Computed values

Q: What does r2SCAN with HSE06 band edges give for a holmium substitutional on sodium in Na4MgTeO6 (C2) (2b lattice site, (x, y, z) = (0, 0.16, 0.5), growth limit where this defect forms most easily) (remark: further charges may be stable)?
A: The formation energy with Fermi level in mid gap is 0.53 eV.

Q: What does r2SCAN with HSE06 band edges give for a lanthanum substitutional on barium in BaTiO3 (C2221) (4b lattice site, (x, y, z) = (0, 0.0, 0.25), growth limit where this defect forms most easily) (remark: further charges may be stable)?
A: The formation energy with Fermi level in mid gap is -1.07 eV.